Simulation summary

At the LDA level, Ge7Si2C3 in Cm shows a DOS within ~0.4 eV of EF of 0.056 states/eV per atom.
According to r²SCAN, La substituting for W in WAl5 in P6322 (25% La) has a DOS within ~0.4 eV of EF of 0.284 states/eV per atom.